Q: What does DFT (PBEsol) give for V2NSb (space group P6_3/mmc, no. 194)?
A: The minimum optical phonon frequency ω_min at the Γ point (imaginary modes negative) is 31.42 cm-1.